{"compound": "Ag₂HgSiS₄", "space_group": "Pmn2₁, orthorhombic", "method": "r²SCAN", "shortest Si–S bond length [Å]": 2.13, "shortest Ag–S bond length [Å]": 2.52, "shortest Hg–S bond length [Å]": 2.54}
{"compound": "cavoite (CaV₃O₇)", "method": "r2SCAN+U", "shortest V–O bond length [Å]": 1.62, "shortest Ca–O bond length [Å]": 2.31}
{"compound": "Sc₃RhC₄", "space_group": "Immm, orthorhombic", "method": "r²SCAN", "nearest-neighbour C–C distance [Å]": 1.44, "shortest Rh–C bond length [Å]": 2.18, "shortest Sc–C bond length [Å]": 2.34}
{"compound": "CuBSeS", "space_group": "Cc, monoclinic", "method": "r²SCAN", "shortest B–S bond length [Å]": 1.95, "shortest B–Se bond length [Å]": 2.08, "shortest Cu–S bond length [Å]": 2.26}
{"compound": "Ge4TeSe3", "space_group": "R3m", "method": "r2SCAN+rVV10", "shortest Ge–Se bond length [Å]": 2.61, "shortest Ge–Te bond length [Å]": 2.81}
{"compound": "Ti₈C₄O₃", "space_group": "C2/m, monoclinic", "method": "r²SCAN", "shortest Ti–C bond length [Å]": 2.04, "shortest Ti–O bond length [Å]": 2.13}
{"compound": "ordered InAs₀.₂₅P₀.₇₅", "space_group": "P4̄3m, cubic", "method": "r2SCAN+rVV10", "shortest In–P bond length [Å]": 2.56, "shortest In–As bond length [Å]": 2.61}
{"compound": "PdAs₂O₆", "space_group": "P3̄1m, trigonal", "method": "r²SCAN", "shortest As–O bond length [Å]": 1.83, "shortest Pd–O bond length [Å]": 2.24}